DFT results

r²SCAN run on rocksalt ZrC, Li replacing Zr, 1 in 16 finished: substitutional energy = 6.20 eV
r²SCAN run on tetragonal ordered Rb₂Al₀.₅In₂.₅ (No. 107) finished: V/N = 37.5 A^3/atom
GGA-PBEsol run on LiYbPb, (112̄0)-oriented slab, about 10 Å thick, with Ag for the outermost Li finished: mean nearest-neighbour (NN) spacing = 2.911 Å, thickness between the outermost atoms = 7.551 Å, distance from a substituent to the closest unsubstituted atom of the slab = 2.836 Å
SG4 run on tetragonal Rb₂NiBr₄Cl₂ (No. 139), (1 0 1)-oriented surface, 17.3 Å film (remark: doubtful: the gap is so narrow that the bands may be crossed or inverted) finished: calculated smallest valence-to-conduction band gap at the same k-point = 0.160 eV
DFT-LDA run on monoclinic Ag₂Al (No. 11), (0 1 0)-oriented surface, 10.4 Å film finished: WF = 4.44 eV
BEEF-vdW run on Li4MoO5 (P-1), Br substituting for O (site 2 of 5), 1 in 20 finished: total magnetic moment per cell = 0.999 μB
DFT-LDA run on CmSe2 (P4/nmm) (remark: doubtful) finished: DOS spin polarization near EF = -28.02 %
r²SCAN run on hexagonal Ag₃ZnIn₃ (No. 194) finished: N(E) within ~0.4 eV of EF = 0.333 states/eV per atom
GGA-PBEsol run on KTlS (P21/m), (100) surface, 16.7 Å film finished: CBM depth below vacuum = 1.89 eV
r2SCAN+rVV10 run on triclinic Hf₃Ta₂NbC₆ (No. 2), neutral vacant C site (next to 3 Hf, 2 Nb and 1 Ta), 24-atom cell finished: N(E) within ~0.4 eV of EF = 0.283 states/eV per atom
GGA-PBEsol run on rhombohedral BaZn₂Al (No. 160), neutral vacant Zn site (site 1 of 2), 32-atom cell, from the pure elements finished: formation enthalpy = 0.80 eV
GGA-PBEsol run on Ga2AlB2As5 (Cm), (010) surface, 5.6 Å film finished: CBM depth below vacuum = 5.01 eV
MS-B86bl run on hexagonal Ca₃AgGa₃Sn₂ (No. 189), (101̄0)-oriented surface, 18.8 Å film finished: WF = 3.04 eV
LAK run on orthorhombic Na₃Ca₂BiO₆ (No. 70), (0 0 1)-oriented surface, 5.0 Å film finished: calculated smallest valence-to-conduction band gap at the same k-point = 1.893 eV
r²SCAN run on monoclinic Li₂MgIrO₄ (No. 10), neutral vacant Mg site, 32-atom cell, from the pure elements finished: formation enthalpy = 5.44 eV
HISS run on monoclinic La₂AgF₈ (No. 12), (0 1 0)-oriented surface, 5.6 Å film finished: N(E) within ~0.2 eV of EF = 0.370 states/eV per atom